formula & system & method & remark & adsorbate binding energy Eb (more negative = stronger binding) [eV] \\
\hline
EtOH adsorbed on α-cristobalite SiO2(101) with 4.9 Si-CH3 per nm² & coverage 0.61 per nm², intact & r2SCAN+rVV10 & not checked against measurements & -0.43 \\